At the the study of doping limits (r²SCAN, against HSE06's band edges) level, LiAlTiO4 [Imma] shows a CBM energy minus n-type Fermi-level pinning energy of 0.40 eV and a p-type pinning energy relative to the VBM of 2.46 eV.

At the r2SCAN level, K3IrO4 [I4/mmm] shows a shear modulus G of 22 GPa and a Young modulus of 56 GPa.

At the the study of a defect (r²SCAN, against HSE06's band edges, with one trapped carrier's self-interaction removed) level, v_Mg in protoenstatite (magnesium metasilicate) shows a formation energy of the defect with the Fermi level at mid-gap, under growth conditions that favour it of 1.30 eV.

According to r²SCAN+U, trivanadium heptoxide (V3O7) [C2/c] has a calculated minimum direct energy gap of 0.86 eV.

At the r²SCAN+rVV10 level, the (11-20) surface of YPt2Sn [P63/mmc] shows a workfunction of 4.2 eV.

At the r²SCAN+U level, La4MgMo2O12 (lanthanum magnesium molybdenum oxide) [P-1] shows a shear modulus G of 53 GPa and a Young modulus of 137 GPa.

At the r²SCAN+rVV10 level, La11Rh4In9 [Cmmm] shows a density of 7.53 g/cc, a formation energy ΔEcp relative to the most competing phases of -29 meV atom⁻¹, a cohesion energy of 4.65 eV/atom and a density of states at the Fermi level of 0.70 per eV per atom.

According to r2SCAN, the (010) surface of La2MgCo2 [Cmmm] has a surface energy σ of 0.7 J/m2.

According to r²SCAN+U, CuFeO3 [R-3] has a largest local moment of 3.82 μ_B, a magnetization of 0.72 T and an E(lowest non-FM order) − E(FM) of -259 meV per magnetic atom.

According to r²SCAN+rVV10, the (0 1 0) facet of Co-Ir compound Co2Ir [Cmcm] (NSP calculation) has a workfunction of 5.3 eV.

According to r2SCAN, the (0 1 1) facet of NaTa3O8 (sodium tantalum oxide) [Ibam] has a VBM depth below vacuum of 7.1 eV.

At the r²SCAN+rVV10 level, the Ba-Ag-Sn compound Ba3AgSn3 [Imm2] shows a calculated VBM–CBM gap of 0.0 eV.

At the G0W0 with spin-orbit coupling level, Nb7Ti4Zn4Pb16SbO48 [Cm] shows a calculated VBM–CBM gap of 3.1 eV.

At the r2SCAN level, the Ti-Rh compound TiRh8 [I4/mmm] shows a proportion of the equilibrium crystal habit covered by {001} faces of 3.2 %.

At the r2SCAN level, the (6 3 1) facet of Ta-Nb-Ru compound Ta4Nb4Ru [I4/mmm] shows a workfunction of 3.8 eV.

At the r²SCAN+rVV10 level, AgCa2O2Br2 [I4/mmm] shows a density of 4.71 g/cc, a formation energy ΔEcp relative to the most competing phases of 117 meV atom⁻¹, a cohesion energy of 4.24 eV/atom and a density of states at the Fermi level of 0.10 per eV per atom.

At the HSE06 level, potassium fluorohafnate (K2HfF6) [Fm-3m] shows a calculated minimum direct energy gap of 9.32 eV and a calculated band gap in the presence of spin-orbit coupling of 9.31 eV.

According to r2SCAN, BaLiB3S6 [Cc] has a bulk modulus B0 of 23 GPa.

According to r²SCAN+rVV10, Sn4In7Cd4CrAs16 [I-4] has an atomic volume of 28 Å3/atom.

According to r2SCAN, Ho5Tl3 [I4/mcm] has a density of 10.58 g/cc, a formation energy ΔEcp relative to the most competing phases of 29 meV atom⁻¹ and a density of states at the Fermi level of 0.48 per eV per atom.

At the r2SCAN level, Sr2Rh2Cu [Immm] shows a formation energy of -0.2 eV/atom.

According to r²SCAN+rVV10, the (001) surface of BaYAgSe3 [Cmcm] has a surface energy σ of 0.7 J/m2.

At the r2SCAN level, the (1 1 -1) facet of pavonite (Bi3AgS5) shows a VBM depth below vacuum of 5.1 eV.

According to r2SCAN, YHf5N6 (yttrium hafnium nitride) [C2/m] (remark: 100% if the elements aren't told apart) has a proportion of the equilibrium particle surface occupied by the dominant facet type of 66 %.